First-principles data

compound  space group  theory  result  experiment
NiSi2  Fm-3m  the RPA on formation and cohesion (on PBE's orbitals)  formation energy by the RPA -0.24 eV per atom; cohesive energy by the RPA 4.49 eV per atom  formation enthalpy -94.2 kJ/mol (298 K)
HMnO4P  Cc, monoclinic  r²SCAN+U  theoretical least direct gap 4.47 eV  -
Ba2GeSe4  P21/m, monoclinic  DFT-r2SCAN  shear modulus 14 GPa; Young's modulus 36 GPa  -
AsBaBr  Pnma, orthorhombic  DFT-PBE  net magnetic moment 0.00 μB per atom  -